Simulation summary

## amorphous InGaZnO$_4$ (a-InGaZnO$_4$), H atom (of a hydroxyl; nearest O at 1.005 and 1.70 Å; its O has Ga at 1.89 Å (which has 4 O), Ga at 1.89 Å (4 O)) at interstitial H (charge +1; as a hydroxyl; nearest metals Ga at 2.4 Å, Zn at 2.6 Å, Ga at 2.6 Å, Ga at 3.1 Å and Zn at 3.1 Å)
r²SCAN results
remark: such values missed their lab check, which had only other elements; a learned potential made the glass
quadrupolar coupling C_Q(²H): 0.184 MHz
electric field gradient asymmetry parameter: 0.11